We ran r²SCAN with HSE06 band edges on Li at the Al position (Li$_{\mathrm{Al}}$) in sapphire (aluminium oxide) (atoms exchanged with reservoirs of the pure elements) (remark: not checked against measurements) and found that its formation energy with Fermi level in mid gap is 2.90 eV and its most stable charge with Fermi level in mid gap is -2 e.

When a Si interstitial defect (Si$_{\mathrm{i}}$) in monoclinic arsenic(III) selenide (P2$_1$/c) (atoms exchanged with reservoirs of the pure elements) is calculated with r²SCAN+rVV10 with HSE06 band edges (remark: a lower state may be missing; not checked against measurements), the formation energy with Fermi level in mid gap is 0.74 eV and the most stable charge with Fermi level in mid gap is 0.00 e.